DFT results

Nb3SiC (Cmcm, no. 63) / r²SCAN / interband ε2 (0.5 eV): 59 / interband ε2 (0.75 eV): 48 / interband ε2 (1 eV): 44 / interband ε2 (1.25 eV): 35 / interband ε2 (1.5 eV): 29 / interband ε2 (2 eV): 23
Ba2Sb3 (P21/c, no. 14) / r²SCAN+rVV10 / elastic constant (C44): 15.2 GPa / elastic constant (C55): 17.1 GPa / elastic constant (C66): 20.4 GPa / elastic constant (C15): 1.3 GPa / elastic constant (C25): 0.6 GPa / elastic constant (C35): -0.9 GPa
NbSBr3 (C2/c, no. 15) / r²SCAN+rVV10 / mean Bader basin volume (Nb): 12.7 Å³ / mean Bader basin volume (S): 24.0 Å³ / mean Bader basin volume (Br): 33.7 Å³
TlAgF5 (Immm, no. 71) / r²SCAN / electron mass (along c): 1.1 m_e / electron mass (along b): 2.5 m_e / electron mass (along a): 4.6 m_e
Ru5Al4Si (P4/mmm, no. 123) / r²SCAN / states at the Fermi level per eV per atom of its element (Ru 4d): 1.11 / states at the Fermi level per eV per atom of its element (Al 3p): 0.15 / states at the Fermi level per eV per atom of its element (Si 3p): 0.11
Sc2ZnN (Cmcm, no. 63) / r²SCAN / states at the Fermi level: 0.44 per eV per atom
Sc2Pd4InSn (R-3m, no. 166) / r²SCAN / bulk modulus: 135 GPa
La2PtSi (Amm2, no. 38) / r²SCAN / volume: 25.9 Å³/atom